Simulation summary

compound	space group	case	functional	remark	result
3C-SiC	F-43m	Cr on C's site, charge +1, 3 unpaired electrons, Cr relaxed off the site, like an interstitial beside a vacancy, no free-carrier scattering	HSE06 (partly with r2SCAN force constants) + T-matrix and Boltzmann transport	the same calculation in r2SCAN missed its lab check on dopants that give free carriers; the defect's scattering is probably a little low; leaves out scattering by the defect's spin or reorientation; may not be converged in the phonon mesh	lattice thermal conductivity at 300 K (1e17 defects/cm³) 538 W/(m K); lattice thermal conductivity at 300 K (1e18 defects/cm³) 510 W/(m K); lattice thermal conductivity at 300 K (1e19 defects/cm³) 379 W/(m K); lattice thermal conductivity at 300 K (1e20 defects/cm³) 183 W/(m K)
GaInZnO4	R3m	tungsten atom occupying a zinc lattice site, ordered model, charge +4, no free-carrier scattering, 1e20 defects/cm³, averaged over directions	r2SCAN + T-matrix and Boltzmann transport	this method missed its lab check on dopants that give free carriers; the real, disordered material conducts heat much less well	lattice thermal conductivity at 300 K (with only the defect's mass change) 19.3 W/(m K)
AlN	-	molybdenum atom occupying an aluminum lattice site, charge +3, no free-carrier scattering, 1e20 defects/cm³, averaged over directions	PBEsol (partly with r2SCAN force constants) + T-matrix and Boltzmann transport	the same calculation in r2SCAN missed its lab check on dopants that give free carriers; from a small supercell, whose images affect the defect strongly	lattice thermal conductivity at 300 K (with only the defect's mass change) 144 W/(m K)